Simulation summary

We ran DD-PBE0 on HSE06 geometries on Cr at the Al position in wurtzite aluminum nitride [P6_3mc] (charge -1, spin 2, about C3v symmetry, nucleus: Al with 4 N at 1.86 to 1.91 Å, 3.08 Å from the atom with the most spin, mean of 3 alike) (remark: the isotropic part lacks core polarization) and found that its a_iso(²⁷Al) is 4.42 MHz and its axial part b of the aluminum-27 hyperfine interaction (A∥ = A_iso + 2b) is 0.58 MHz. When a defect pair of an O vacancy and an O vacancy in theta-aluminum oxide (charge +1, spin 1/2, on the O site with 3 Al at a mean 1.83 Å and the O site with 3 Al at a mean 1.79 Å, about C1 symmetry, nucleus: Al with 3 O at 1.77 to 1.82 Å, 2.62 Å from the atom with the most spin) is calculated with PBEsol on HSE06 geometries (remark: this charge is never the stable one; the isotropic part lacks core polarization), the a_iso(²⁷Al) is 132 MHz and the axial part b of the aluminum-27 hyperfine interaction (A∥ = A_iso + 2b) is 7.60 MHz.